First-principles data

* tetragonal ZrPd5Zn (space group P4/mmm): DFT-PBEsol mean atomic volume 16 Å3/atom